FePt₃ (space group P4/mmm), Ag substituting for Pt (site 1 of 2), 1 of 24 replaced by r2SCAN meta-GGA → ΔE_sub 0.84 eV
rhombohedral LaAlO3 (space group R-3c), Ta substituting for Al, 1 in 8 by r2SCAN+rVV10 → ΔE_sub 4.55 eV